formula; space group; functional; surface energy [J/m²]
BeZn3S4 (100); P-43m, no. 215; r²SCAN+rVV10; 1.03